{"compound": "hydroxylated Y2O3 (bixbyite) (111), 3.1 bridging OH/nm^2", "system": "reaction OH* + CF3COOH → O2CCF3* + H2O (surface group's replacement), lateral cell area of 1.94 nm²", "method": "r2SCAN+rVV10", "length of the newly formed Y-O bond in the product [Å]": 2.40}